Calculated properties

Within MACE-MPA-0 (machine-learned potential), CuAlCr4S8 (space group F-43m) (-0.5% biaxial strain in the (111) plane) is found to have an energy relative to the unstrained cell of 0.453 meV/atom and a mean in-plane stress, positive in tension of -0.829 GPa.
Within PBEsol, YGaAlN3 (space group Imm2) (+2.4% biaxial strain in the (001) plane, other dimensions held) is found to have an energy relative to the unstrained cell of 17.60 meV/atom and a mean in-plane stress, positive in tension of 10.46 GPa.
Pb2ZrSnO6 (space group Pmm2, no. 25) (+3.6% isotropic strain within the (010) plane) was studied in PBEsol (remark: doubtful), where its energy relative to the unstrained cell equals 24.73 meV/atom.
Be (space group P63/mmc, no. 194) (+1.6% isotropic strain within the (0001) plane) was studied in PET-MAD-S 1.6 (machine-learned potential), where its energy relative to the unstrained cell equals 4.052 meV/atom and its mean in-plane stress, positive in tension equals 4.992 GPa.
Within r²SCAN, α-LiBi (uniaxial strain ∥ [100]: +2.4%) (remark: doubtful: the k-mesh, or the interpolation on it, may be too coarse) is found to have an energy relative to the unstrained cell of -1.876 meV/atom and a uniaxial stress, positive in tension of 0.022 GPa.
Within PET-OMAD-S (machine-learned potential), LiCuIn2Se4 (space group I-4) (-1.2% biaxial strain in the (001) plane) is found to have an energy relative to the unstrained cell of 1.023 meV/atom and a mean in-plane stress, positive in tension of -0.558 GPa.
WCo3PtNi3 (space group P-4m2, no. 115) (uniaxial strain ∥ [110]: +1%) was studied in CHGNet 0.3.0 (machine-learned potential), where its energy relative to the unstrained cell equals 0.491 meV/atom and its uniaxial stress, positive in tension equals 1.425 GPa.
Si5C3 (space group Cm) (-2.4% biaxial strain in the (001) plane, other dimensions held) was studied in r²SCAN (remark: doubtful), where its energy relative to the unstrained cell equals 16.52 meV/atom.
2H-SiC (uniaxial strain ∥ [0001]: -0.5%) was studied in PET-OMAD-S (machine-learned potential), where its energy relative to the unstrained cell equals 0.442 meV/atom and its uniaxial stress, positive in tension equals -2.759 GPa.
Ta2Nb2VMoN6 (space group P-6) (+3% uniaxial strain along [0001], other dimensions held) was studied in PET-OMAD-S (machine-learned potential), where its energy relative to the unstrained cell equals 16.95 meV/atom and its uniaxial stress, positive in tension equals 16.26 GPa.
Mn3FeSi4 (space group R3) (+1.5% shear strain between [1-100] and [0001]) was studied in MACE-MPA-0 (machine-learned potential), where its energy relative to the unstrained cell equals 0.999 meV/atom and its shear stress equals 1.847 GPa.
Within GFN1-xTB (tight binding), cubic Ti2C (-1% isotropic strain within the (001) plane) is found to have an energy relative to the unstrained cell of 2.286 meV/atom and a mean in-plane stress, positive in tension of -3.178 GPa.
Sc6InN7 (space group C2/m) (+2.25% shear strain between [010] and [100]) was studied in MACE-MPA-0 (machine-learned potential), where its energy relative to the unstrained cell equals 2.894 meV/atom and its shear stress equals 3.537 GPa.
Within RPBE, β-Si3N4 (space group P63/m, no. 176) (-2.4% (0001) biaxial strain, out-of-plane dimension fixed) (remark: doubtful: it includes the strain energy of another functional's geometry) is found to have an energy relative to the unstrained cell of 45.06 meV/atom.
Within MACE-MPA-0 (machine-learned potential), WMoB4 (space group P-3m1, no. 164) (+2.4% (0001) biaxial strain, out-of-plane dimension fixed) is found to have an energy relative to the unstrained cell of 25.00 meV/atom and a mean in-plane stress, positive in tension of 17.02 GPa.
Nb2O5 (space group Cmmm) (+2.4% uniaxial strain along [100]) was studied in PBEsol (remark: doubtful: it includes the strain energy of another functional's geometry), where its energy relative to the unstrained cell equals 8.377 meV/atom.
Within SevenNet-0 (machine-learned potential), a sheet of CrAsSe4 (+3% biaxial strain in its plane) is found to have an energy relative to the unstrained cell of 9.260 meV/atom and a mean in-plane stress, positive in tension of 1.230 N/m.
Hg2Zn5S6Te (space group R3m, no. 160) (-2% isotropic strain within the (0001) plane) was studied in LDA, where its energy relative to the unstrained cell equals 6.431 meV/atom and its mean in-plane stress, positive in tension equals -2.431 GPa.
SiGe (space group C2/m, no. 12) (+1.5% isotropic strain within the (100) plane) was studied in Tersoff (force field), where its energy relative to the unstrained cell equals 5.502 meV/atom and its mean in-plane stress, positive in tension equals 2.701 GPa.
SrTiO3 (space group Amm2) (+3% uniaxial strain along [001], other dimensions held) was studied in PBEsol, where its energy relative to the unstrained cell equals 7.644 meV/atom and its uniaxial stress, positive in tension equals 6.568 GPa.
Hf2GeSiO8 (space group Pm, no. 6) (+1.5% [001]/[010] shear strain) was studied in PBEsol, where its energy relative to the unstrained cell equals 0.930 meV/atom and its shear stress equals 1.894 GPa.
aphthitalite (K3NaS2O8) (+2.4% isotropic strain within the (10-10) plane) was studied in PET-OMAD-S (machine-learned potential), where its energy relative to the unstrained cell equals 3.219 meV/atom and its mean in-plane stress, positive in tension equals 1.380 GPa.
Within PET-MAD-S 1.6 (machine-learned potential), Lu2GaScO6 (space group P-6m2, no. 187) (+4.5% strain along [1-100], no Poisson relaxation) is found to have an energy relative to the unstrained cell of 19.48 meV/atom and a uniaxial stress, positive in tension of 10.67 GPa.
B3 BeS (-3% strain along [001], no Poisson relaxation) was studied in PET-OMAD-S (machine-learned potential), where its energy relative to the unstrained cell equals 6.165 meV/atom and its uniaxial stress, positive in tension equals -4.691 GPa.